Computed values

formula; symmetry; method; result
Ru3Ir7; C2/m; r²SCAN; E_f -0.04 eV per atom
Sr8Rh3RuO16; I-4; r²SCAN; E_f -2.28 eV per atom
o-LiMnO2; -; r²SCAN+U; "ΔG(*OH) 1.19 eV; O₂ evolution overvoltage 0.84 V; reaction free energy of the OH* → O* step 2.07 eV; distance of the descriptor ΔG(*O) − ΔG(*OH) from 1.6 eV 0.47 eV"
BaCoSiO4; P63; r²SCAN+U; "ρ_calc 4.58 g cm⁻³; E_compound − E_competing phases 17 meV/atom"
YBe3As3; R-3; r²SCAN+rVV10; magnetic moment per atom 0.00 μ_B/atom
L21 TbCu2In; -; r²SCAN; "ρ_calc 9.29 g cm⁻³; E_compound − E_competing phases 29 meV/atom; D(EF) 0.32 per eV per atom"
CuGa3As2Te2; C2; HSE06; calculated bandgap energy 1.00 eV
(212)-oriented BaCaTe4 surface; P4/nbm; r²SCAN+rVV10; E_surf 0.54 J/m2